According to HSEsol, a (010)-cut slab of Sr₄RhAg (about 14 Å thick, orientation given in the ordered crystal's axes, with barium in place of the outermost strontium) has a computed Eg of 0.00 eV. According to HSEsol, ordered ZrSe₀.₅S₀.₅ in Imma has a computed Eg of 0.00 eV. According to HSE06, a (110)-cut slab of Y₅Te (~13 Å thick, outermost Y replaced by Lu) has a computed Eg of 0.00 eV. At the mBEEF level, the LaSc₂Al₃(110) surface in P4/mmm (9.8 Å thin film) shows a computed Eg of 0.00 eV. At the HSE06 level, Be₄Si₄SbNAs₆ in P1 shows a computed Eg of 0.58 eV. According to HSEsol, a (100)-cut slab of Cu₈Al (approx. thickness: 8 Å, orientation: {110} (parent cubic basis), substitution: Ag for outermost Cu) has a computed Eg of 0.00 eV. According to HISS, the (100) surface of NaLiZnO2 in C2/m (15.8 Å film) has a computed Eg of 4.19 eV. According to WC, Hf₆AlInP₂ in Amm2 has a computed Eg of 0.00 eV. At the PBE0-1/3 level, In₃AlGaP₅ in Pm shows a computed Eg of 2.96 eV. According to HSE06, Zr4NbN4 in I4/m has a computed Eg of 0.00 eV. According to r²SCAN, Sr₄Ti₄O₁₁ in Pmm2 has a computed Eg of 0.00 eV. At the r²SCAN level, the (100) surface of AgCuAl in I4mm (6.3 Å film) shows a computed Eg of 0.00 eV.